According to TASK, MgZnSnO4 (P4122) has a calculated excess of the least direct gap over the band gap in TASK of 0.16 eV.
At the TASK level, BaCaGe (Pnma) shows a calculated excess of the least direct gap over the band gap in TASK of 0.00 eV.
At the TASK level, CaTa2O6 (Pnma) shows a calculated excess of the least direct gap over the band gap in TASK of 0.00 eV.
According to TASK, MgCrO4 (C2/m) has a calculated excess of the least direct gap over the band gap in TASK of 0.00 eV.
At the TASK level, zircon-type LuVO4 (I41/amd) shows a calculated excess of the least direct gap over the band gap in TASK of 0.00 eV.
According to TASK, NaCa2Ge3O8(OH) (P-1) has a calculated excess of the least direct gap over the band gap in TASK of 0.00 eV.
At the TASK level, ilmenite-type CaSnO3 shows a calculated excess of the least direct gap over the band gap in TASK of 0.32 eV.
At the TASK level, TmMoO4 (C2/c) (remark: 4f levels left out) shows a calculated excess of the least direct gap over the band gap in TASK of 0.07 eV.
According to TASK, SrMg3SiN4 (I41/a) has a calculated excess of the least direct gap over the band gap in TASK of 0.30 eV.
According to TASK, Mg2Si2As3P (C2) has a calculated excess of the least direct gap over the band gap in TASK of 0.00 eV.